* Cs2Ge2Br3I3 (Pmmm): PET-OMat-S (machine-learned potential) softest optical mode frequency at q = 0 (negative if unstable) -131.8 1/cm